DFT results

compound  space group  system  method  remark  result
[Fe(C₂H₅NO₂)(OH)(H₂O)₄]²⁺ = [Fe(C₂H₄NO₂)(OH)(H₂O)₃]⁺ + H₂O + H⁺ (aqueous)  -  ligand, in any protonation state: glycinate  r²SCAN-D4/SMD//B3LYP-D4 with no outer waters and a literature proton hydration energy  the same calculation in ωB97M-V/SMD missed its lab check; the method's mean absolute error on like measurements is 4.0 log units  pKa at 25 °C 1.2
clean molybdenum (110) surface  -  reaction FC6H4NH2 → C6H5FN* + H* (by N-H scission), 1.12 nm² cell  rev-vdW-DF2//r²SCAN+rVV10  r2SCAN+rVV10 missed its lab check on barriers  activation barrier (from the adsorbed state) 0.89 eV; transition-state energy (relative to the separated reactants) -2.09 eV
cubic Al  Fm-3m  O–O interstitial–interstitial complex, 108-site supercell, 3.35 Å apart, sharing no host neighbours, each O beside 4 Al  RPBE on rescaled r²SCAN geometries  not checked against measurements; takes r2SCAN's k-mesh correction, which is too large for this functional; may not be converged with the k-mesh  binding energy (positive if they attract) 0.045 eV
Pt substituting for one Ru atom 0.8 Å beneath the stepped Ru(10-15) surface  -  -  rev-vdW-DF2  this method missed its lab check on pure metals  substitution energy (Pt taken from solid Pt, Ru returned to solid Ru) -0.51 eV; segregation energy (from the like site 3.9 Å deep, negative if this site is favored) -0.50 eV
amorphous InGaZnO4 of low density (4.75 g/cm³)  -  O atom (bonded to 1 In and 2 Zn at 1.90 to 2.08 Å), defect-free, quenched sample 3  HSE06 on r²SCAN geometries  such values missed their lab check; a learned potential made the glass  quadrupole coupling C_Q of ¹⁷O 4.00 MHz
MoBr3  P63/mcm  -  r²SCAN+rVV10//rev-vdW-DF2  not checked against measurements; has imaginary modes; open d shells are described poorly without a U  harmonic free energy of formation at 200 °C (from solid Mo and Br2 gas at 1 bar) -0.710 eV/atom; harmonic free energy of formation at 300 °C (from solid Mo and Br2 gas at 1 bar) -0.653 eV/atom; harmonic free energy of formation at 400 °C (from solid Mo and Br2 gas at 1 bar) -0.597 eV/atom
lateral Se divacancy within one Se sublayer of suspended monolayer InSe  -  -  dielectric-dependent range-separated hybrid r²SCAN  -  most stable charge with Fermi level in mid gap 0.00 e; highest stable charge 2 e; lowest stable charge -2 e
gas-phase reaction WCl5 + Si(NH2)4 → W(NH2)Cl4 + SiCl(NH2)3  -  second reactant: a molecular model of an amino group; surface modeled: silicon nitride  PW6B95-D3(BJ)//ωB97X-D3(BJ)  not checked against measurements; another of the model's groups binds in the highest saddle, which may lie too low; strong spin-orbit coupling is left out  activation enthalpy at 298 K (from separated reactants, doublet path) -31.1 kJ/mol
layered hexagonal (held flat) GaN with Y on 8.33% of the cation sites  -  clamped to the wurtzite phase's (0001) plane at -2% biaxial strain, one quasi-random Ga44Y4N48 cell  r²SCAN+rVV10  -  volume per cation site 24.28 Å³; c/a ratio 1.765; mean in-plane stress (positive if tensile) -17.9 GPa
periclase (MgO)  -  point defect C_O, with the pure elements as reservoirs  r²SCAN with HSE06 band edges  not checked against measurements  formation energy with Fermi level in mid gap 10.06 eV; most stable charge with Fermi level in mid gap 0.00 e
N on O's site in amorphous In-Ga-Zn oxide (In:Ga:Zn = 2:1:1)  -  at an O site originally bonded to Zn at 1.97 Å, In at 2.16 Å, In at 2.18 Å, In at 2.26 Å  DD-PBE0  a learned potential made the glass; not checked against measurements, and a related check on crystals missed; a single hole may be bound too weakly; one site in one model  effective correlation energy U 0.07 eV
cubic Li₂AuIn  F-43m  -  r²SCAN + spin-orbit coupling  not checked against measurements  product ρλ of resistivity and mean free path (constant mean free path) 10.0 ×10⁻¹⁶ Ω m²
gas-phase dissociative attachment (e + CrO₂(OH)₂ → OH⁻ + CrO₂(OH))  -  -  B2GP-PLYP-D3(BJ)//ωB97X-D3(BJ)  not checked against measurements; the double hybrid and the other functionals disagree; spin-contaminated  thermochemical threshold energy at 0 K 4.48 eV
orthorhombic W₂CoB₂  Immm  -  RPBE  not checked against measurements  ballistic conductance per area (across the (111) plane) 0.692 ×10¹⁵ S/m²; ballistic conductance per area (mean over all planes) 0.674 ×10¹⁵ S/m²
uncharged aqueous species [Co(C₂H₃O₂)(OH)(H₂O)₄]  -  octahedral, quartet, ligand bound by 1 carboxyl O; ligand, in any protonation state: acetate  ωB97M-V/SMD//B3LYP-D4 with no outer waters  -  HOMO energy -9.207 eV; LUMO energy (may be a diffuse state) 0.591 eV; continuum solvation energy -160.0 kJ/mol; dipole moment 9.77 D
HfSiO4  I41/amd  interstitial Na  DFT-r2SCAN  this charge state isn't settled  Bader charge of the Na atom (defect charge -1) 0.84 e
Si(100)-(2×1):H with one H on each dimer atom  -  etch step (*Si)2Si(OH)2 + OH(g) → (*Si)Si(OH)3 + *Si• (OH• breaking the Si-Si back bond; once the site has reacted with 1 H2O), 1.18 nm² cell  HSE06-D3(BJ)//r²SCAN+rVV10  not checked against measurements; its electronic state is in doubt  reaction energy (from the separated reactants to the product) -2.36 eV
orthorhombic La₃Al₁₁  Immm  r2SCAN structure, axes a < b < c  LAK + Boltzmann transport with a constant relaxation time  the same calculation in r2SCAN missed its lab check on Hall coefficients for a constant mean free path; the mean Hall coefficient's sign depends on the scattering that is assumed  ordinary weak-field Hall coefficient at 295 K (negative if electron-like) (field along a) -0.652 ×10⁻¹⁰ m³/C; ordinary weak-field Hall coefficient at 295 K (negative if electron-like) (field along b) 2.30 ×10⁻¹⁰ m³/C; ordinary weak-field Hall coefficient at 295 K (negative if electron-like) (field along c) 1.84 ×10⁻¹⁰ m³/C; ordinary weak-field Hall coefficient at 295 K (negative if electron-like) (averaged over directions) 1.16 ×10⁻¹⁰ m³/C
decomposition of surface-bound CHCHC to surface-bound CCHC and hydrogen adatom on Rh(111)  -  -  harmonic transition-state theory on rev-vdW-DF2  this method missed its lab check on barriers  log10 of the forward rate constant in s⁻¹ (200 °C) 6.4; log10 of the forward rate constant in s⁻¹ (300 °C) 7.6; log10 of the forward rate constant in s⁻¹ (400 °C) 8.4; log10 of the backward rate constant in s⁻¹ (300 °C, per site at unit coverages) 8.6
clean copper (111) surface  -  reaction [C2F3O2]* + HfCl4 → Cl* + [C2F3O2]HfCl3* at a full inhibitor layer of CF3COOH (bound by CF3COOH → C2O2F3* + ½ H2; 6.1 per nm²), 1.48 nm² cell, gas at 10 Pa  transition-state theory on optB88-vdW//r²SCAN+rVV10  not checked against measurements; a chelated product may be lower; from a constrained structure, not a true saddle; the top may be a constrained point on the way into the layer; with estimated vibrations  log10 of the reverse rate constant in s⁻¹ (250 °C) -3.0
first transition state in the aqueous cleavage of the Si-Br bond of Si(SiH3)3-Br (a cluster model of silicon after a halogen's etch) by HF  -  3 further explicit waters, etchant at 1 mol/L, associative path; at this point: Si-F forms and 2 H transfers  B3LYP-D4/C-PCM  -  Si-Br distance (bond to the leaving group) 2.398 Å; magnitude of the imaginary frequency 141 cm-1; Si-F distance (forming bond) 2.476 Å; angle between the forming bond and the bond to the leaving group 178 degrees
gas-phase dissociative electron attachment e⁻ + Ru(C6H6)(C4H6) → Ru(C6H6)⁻ + 1,3-C4H6  -  ligand: butadiene  r²SCAN-D4//ωB97X-D3(BJ)  not checked against measurements  thermochemical threshold energy at 0 K 2.99 eV
HfO₂(-111) (monoclinic, fluorinated surface, 18.3 F/nm²)  -  reaction Hf(acnac)* + 3 F* → Hf vacancy + HfF3(acnac)(g) (acnac = 4-iminopent-2-en-2-olate) at a top Hf atom (originally bonded to already come out onto the surface, 6.3 Å from its site, and has 6 F), in a rebuilt form of the surface, 1.31 nm² cell  r²SCAN+rVV10  not checked against measurements; the surface has many rebuilt forms, and lower ones may exist; the surface is metastable, as it has a lower form  desorption energy of the etch product 3.47 eV
CH3OH adsorbed on Al/Ni-terminated NiAl(110)  -  -  optB88-vdW//rev-vdW-DF2  the same calculation in rev-vdW-DF2 missed its lab check  adsorption energy (negative if bound) -0.75 eV; formation energy (against CH4(g), H2O(g) and H2(g)) 0.40 eV